Simulation summary

Crystal, Space group, System, Theory, Result, experiment
3R-MoSe2, R3m, -, r2SCAN, n (E ⊥ c) 4.009; refractive index for light polarized along the c axis 2.621, "MoSe2 (2H, P63/mmc): refractive index 4.22 (single crystal, in the basal plane, 77 K, long-wavelength limit, n-type), refractive index 4.8 (at 630 nm, Kramers-Kronig reflectivity)"
BaCaGaF7, P2/c, calculated at 300 K, r2SCAN, ω at 50% κph accumulation (100 nm grains) 47 1/cm; ω at 90% κph accumulation (100 nm grains) 201 1/cm, -
Sc6TeO12, R-3, electrons, HSE06 + SOC, thermopower at 600 K for a doping level of 1e+18 cm⁻³ -678 μV/K; thermopower at 600 K for a doping level of 1e+19 cm⁻³ -480 μV/K; thermopower at 600 K for a doping level of 1e+20 cm⁻³ -286 μV/K; thermopower at 600 K for a doping level of 1e+21 cm⁻³ -113 μV/K, -
ZrNiSi, Pnma, -, HSE06 + SOC, intrinsic electrical conductivity divided by the relaxation time at room temperature 29 ×10¹⁸ per Ω m s; intrinsic electrical conductivity divided by the relaxation time at 600 K 32 ×10¹⁸ per Ω m s; intrinsic electrical conductivity divided by the relaxation time at 900 K 37 ×10¹⁸ per Ω m s, -